{"formula": "Ga1 O3 Si1", "sg": "P-31m, trigonal", "case": "(11-20) face, 9.4 Å slab", "xc": "MS-B86bl", "electron affinity [eV]": 3.61}
{"formula": "magnesium fluoride", "case": "(110)-oriented film, t ≈ 10 Å, outermost F atoms replaced with Cl", "xc": "DFT-HSE06", "electron affinity [eV]": 3.16}
{"formula": "Ge6 Se8 Sn1", "case": "neutral tin-on-selenium antisite defect (Sn_Se) (next to 2 Ge and 1 Sn) in a sheet, calculated in a cell of 30 atoms", "xc": "DFT-HSE06", "electron affinity [eV]": 4.40}
{"formula": "Cu1 Hg1 I1 S1", "sg": "Pna2_1, orthorhombic", "case": "(100) face, 10.6 Å slab", "xc": "r²SCAN+SOC", "electron affinity [eV]": 3.92}
{"formula": "YFeF6", "case": "Co substituting for Fe in a sheet, 16.7% Co", "xc": "DFT-PBEsol", "electron affinity [eV]": 7.46}
{"formula": "Bi1 O3 Sc1", "sg": "P2_1/c, monoclinic", "case": "(001) face, 3.8 Å slab", "xc": "DFT-HSE06", "electron affinity [eV]": 1.54}
{"formula": "O3 Sn2 Zn1", "sg": "Pmmn, orthorhombic", "case": "2D sheet, thickness of 2 layers", "xc": "HISS", "electron affinity [eV]": 2.68}
{"formula": "Be2 Se5 Zn3", "sg": "R3m, rhombohedral", "case": "(11-20) face, 5.8 Å slab", "xc": "DFT-HSE06", "electron affinity [eV]": 3.55}
{"formula": "Br5 Na3 Rb2", "sg": "C2/m, monoclinic", "case": "(010) face, 8.9 Å slab", "xc": "DFT-PBEsol", "electron affinity [eV]": 2.03}
{"formula": "H2 I1 Na3", "case": "(100)-oriented film, slab thickness of about 9 Å, surface indexed in the ordered cell", "xc": "DFT-r2SCAN", "electron affinity [eV]": 0.86}
{"formula": "Zr2TiPdTe8", "case": "sheet", "xc": "DFT-HSE06", "electron affinity [eV]": 4.63}
{"formula": "Ag1 Se2 Y1", "sg": "P-3m1, trigonal", "case": "(11-20) face, 4.0 Å slab", "xc": "mBEEF", "electron affinity [eV]": 3.82}